First-principles data

Q: What does GGA-PBEsol give for BiFeTe (P2$_1$/c, #14) (remark: doubtful: the cells may differ in a second way, such as a distortion that only some of them made, so their differences needn't come from the stated change; without LO-TO splitting)?
A: The highest optical phonon frequency at Γ is 286 1/cm.

Q: What does HSE12+SOC give for LuMo$_5$ (P4/mmm, #123) (-0.5% axial strain in the [100] direction)?
A: The density of states N(E) averaged over approximately E$_F$ ± 0.2 eV is 0.571 states/eV per atom, the strain energy is 0.375 meV per atom and the uniaxial tensile stress (negative in compression) is -1.549 GPa.